Calculated properties

Task: estimate the r²SCAN+rVV10 result for P63/mmc Ru(0001) on P-4m2 InGaP2(100) [zincblende (110)].
Answer: minimum distance across the interface d_min 2.27 Å and interface dipole potential 0.70 eV

Q: What does r²SCAN+rVV10 give for Nb4O5 (201) on Si (111)?
A: The minimum distance across the interface d_min is 1.72 Å.